Simulation summary

Formula & Space group & Theory & Remark & Result \\
\hline
Sc2Ir2Zn & Immm & DFT (r2SCAN) & metallic, and in good metals electrons carry most of the heat & bulk modulus divided by modulus of rigidity 3.47; longitudinal sound velocity 4.51 km s⁻¹; transverse wave speed c_T 2.05 km s⁻¹; mean sound velocity v_m 2.32 km s⁻¹; Debye temperature (Θ_D) 266 K; amorphous limit of the lattice thermal conductivity 0.71 W m⁻¹ K⁻¹ \\
Ba4RhCu2Zn & P-6m2 & r2SCAN+rVV10 & - & λ at the reflectance dip 400 nm; reflectivity at the dip wavelength 37 % \\
La2NiRh2Si3 & #38 & DFT (r2SCAN) & - & real permittivity ε′ at 633 nm 2.2; imaginary relative permittivity (2nk) at 633 nm 15 \\
Sc6GaSe3S2 & #12 & DFT (r2SCAN) & - & DOS(E_F) 0.49 per eV per atom \\
Sr2Bi2CuO6 & Cccm & hybrid DFT (HSE06) & - & max abs(m) in Cu atomic spheres 0.61 μ_B \\
TiPd6Hg & P4/mmm & DFT (r2SCAN) & - & reflectivity at 450 nm 66 %; reflectivity at 550 nm 67 %; reflectivity at 633 nm 64 %; reflectivity at 650 nm 62 % \\
PtGeSe4 & #12 & hybrid DFT (HSE06) & - & calculated energy band gap 1.0 eV \\
NbVGaC & #187 & DFT (r2SCAN) & - & average atomic basin volume of niobium from Bader analysis 13.5 Å^3; average atomic basin volume of vanadium from Bader analysis 9.6 Å^3; average atomic basin volume of gallium from Bader analysis 18.7 Å^3; average atomic basin volume of carbon from Bader analysis 10.9 Å^3 \\